DFT results

Task: estimate the HSE06 result for N on O's site next to N on O's site in MgO in Fm-3m (charge +1, spin 1/2, about D2h symmetry) (remark: this charge is never the stable one).
Answer: total net spin on magnesium atoms 0.10 electrons, total net spin on nitrogen atoms 0.85 electrons and total net spin on oxygen atoms 0.05 electrons